DFT results

Compound; Symmetry; System; Functional; Remark; Result
CoGa2Zr6; P-62m, No. 189; point defect Ta_Zr (14-fold site), with 16.7% tantalum; HSEsol; -; mean density of states in a window of roughly ±0.4 eV centred on E_F 0.731 states/eV per atom
La3NiPt2Zn3; P-62m, No. 189; point defect V_Pt×, 27-site supercell, all Δμ = 0 relative to the elemental phases; mBEEF; doubtful: it includes the strain energy of another functional's geometry; E_f 2.12 eV